Computed values

When the reaction O-Al(iBu)2* → O-AlH(iBu)* + Me2C=CH2 (β-hydride elimination; following O-H* + Al(iBu)3 → O-Al(iBu)2* + isobutane; the grafted Al is bonded to one O and one OH of the surface) on α-cristobalite SiO2(101) slab with 4.9 single Si–OH groups per square nanometer of surface (calculated in a cell of 1.63 square nanometers) is calculated with transition-state theory on HSE06-D3(BJ)//r2SCAN+rVV10 with a CCSD(T) cluster correction (remark: not checked against measurements; a higher saddle may lie on the way; the products lie above the transition state), the decadic logarithm of the unimolecular rate constant in s⁻¹ for barrier crossing at 100 °C is -11.9, the decadic logarithm of the unimolecular rate constant in s⁻¹ for barrier crossing at 200 °C is -6.5, the decadic logarithm of the unimolecular rate constant in s⁻¹ for barrier crossing at 300 °C is -3.0 and the decadic logarithm of the unimolecular rate constant in s⁻¹ for barrier crossing at 400 °C is -0.5.